P1 Pd5 Y1 in P4/mmm; DFT (r2SCAN) (remark: metallic, and in good metals electrons carry most of the heat); bulk modulus divided by modulus of rigidity 3.30; longitudinal sound velocity 4.76 km s⁻¹; transverse sound velocity 2.21 km s⁻¹; mean sound velocity vm 2.49 km s⁻¹; θD 293 K; glass limit of κ_lat 0.80 W m-1 K-1
Ir3 Mg2 P1 in R3̄m; DFT (r2SCAN); plasma energy 3.32 eV; rms band velocity at the Fermi level 4.08 ×10⁵ m/s; ρλ 19.0 ×10⁻¹⁶ Ω m²; smallest intraband plasma frequency 2.81 eV; ħω_p (max) 4.15 eV; product of resistivity and electron mean free path along the most favourable axis 13.3 ×10⁻¹⁶ Ω m²
C18H12N2O6 in P-1; r2SCAN+rVV10; carbon 2p occupation number per atom 2.7; carbon 2p band centre (filled states only, valence band top at zero) -4.98 eV; hydrogen 1s occupation number per atom 0.7; hydrogen 1s band centre (filled states only, valence band top at zero) -6.04 eV; oxygen 2p occupation number per atom 4.3; oxygen 2p band centre (filled states only, valence band top at zero) -4.11 eV
C₇H₇N₃O in P2₁/c; r2SCAN+rVV10 shifted to the HSE06 gap; long-wavelength index of refraction 1.82; high-frequency relative permittivity 3.30; 589 nm refractive index 1.87; Δn (long-wavelength limit) 0.424; birefringence at 589 nm 0.483; Abbe number 20
B3 Rh6 Si1 in P2₁/m; DFT (r2SCAN); volume per atom 11.9 A^3/atom
La1 P1 Se1 Sr1 in R3m; hybrid DFT (HSE06); computed bandgap energy 1.57 eV
Lu3CuO6 in P-1; r2SCAN shifted to the HSE06 gap; n(589 nm) at 33° from the a axis 2.06; n (λ = 589 nm, E at 33° to c) 2.73; refractive index at 589 nm in a direction 27° from the b axis 2.76
Nd3TaO7 in Cmcm; DFT (r2SCAN); minimum Ta–O interatomic distance 1.99 angstrom; minimum Nd–O interatomic distance 2.30 angstrom